Computed values

## hydroxylated (001) face of monoclinic-phase HfO2 bearing 7.6 bridging OH groups per square nanometer, C atom (bonded to 3 F and C; C-F 1.32 to 1.38 Å, C-C 1.56 Å) of intact adsorbed hexafluoroacetylacetone (enol), adsorbate coverage of 0.95 per nm²
HSE06 ΔSCF on r²SCAN+rVV10 geometries results
remark: its lab check passed, but had no case like this; at best metastable, as a reacted form is lower
C 1s core-level binding energy (CLBE, from the surface's pre-adsorption vacuum level, aligned to one measured peak): 298.09 eV

## bare β-Si3N4(0001), C atom (bonded to 3 H and N; one of 6 alike) of intact adsorbed HfCp(NMe2)3, coverage 0.67 per nm²
r²SCAN ΔSCF on r²SCAN+rVV10 geometries results
remark: its lab check passed, but had no case like this; the surface is metastable, as it has a lower form; partly dissociated, with a bond stretched by over 18%; at best metastable, as a reacted form is lower
C 1s core-level binding energy (CLBE, from the surface's pre-adsorption vacuum level, aligned to one measured peak): 291.15 eV